Crystal & Space group & Case & Method & Resistivity from phonons at 300 K (in the basal plane) [μΩ cm] & Resistivity from phonons at 300 K (along c) [μΩ cm] & Electron-phonon coupling constant λ & Electrons' mean free path at 300 K [nm] \\
\hline
Au5Al & P4/mmm & on the lattice of Pt5Al & r2SCAN & 4.141 & 5.272 & 0.220 & 25.24 \\